First-principles data

formula & space group & case & functional & result \\
\hline
C$_{4}$H$_{8}$N$_{2}$O$_{4}$ & C2/m, monoclinic & - & LDA & calculated direct band gap 2.804 eV \\
FeSnPb & Ima2, orthorhombic & with the lattice vectors of RuSnPb & v2-sregTM & average DOS within approximately ±0.2 eV of the Fermi level 0.607 states/eV per atom; degree of spin polarisation around E$_{F}$ -27.84 %; largest local spin magnetic moment μ$_{spin}$ 2.261 Bohr magnetons \\